Simulation summary

With PBEsol on HSE06 geometries, we obtain for a substitutional Ag atom (AgSi) in Si (charge -1, spin 1, about C3v symmetry, nucleus: Ag with 4 Si at 2.41 to 2.46 Å, part of the defect and with the most spin) (remark: the ground state is unsure) a net unpaired spin inside the atomic Voronoi polyhedron of 0.280 electrons.